DFT results

formula, symmetry, system, method, electron band mass [mₑ]
orthorhombic Cs2SiP2, Ibam, -0.5% uniaxial strain along [010], GGA-PBEsol, 0.54
rhombohedral Li2BiNbO6, R-3, -, GGA-PBE, 0.70
tetragonal Pb2SnZrS2O4, I4/m, -, LDA, 0.19
monoclinic Sn2GeSiO8, Pm, "+1.5% biaxial strain in the (001) plane, other dimensions held", GGA-PBEsol, 0.21